First-principles data

crystal  symmetry  system  theory  average volume per atom [A^3/atom]
ZrPbS  P4/nmm  pressure: 1 GPa  GGA-PBEsol  21